Calculated properties

Li2PtO3 in C2/m, at 300 K
functional: r2SCAN
phonon frequency below which 50% of the heat is carried for a grain size of 100 nm: 80 cm^-1
phonon frequency below which 90% of the heat is carried for a grain size of 100 nm: 287 cm^-1

BaMnBiF in P4/nmm, at T = 300 K
functional: r²SCAN+rVV10
phonon frequency below which 50% of the heat is carried for a grain size of 100 nm: 47 cm^-1
phonon frequency below which 90% of the heat is carried for a grain size of 100 nm: 100 cm^-1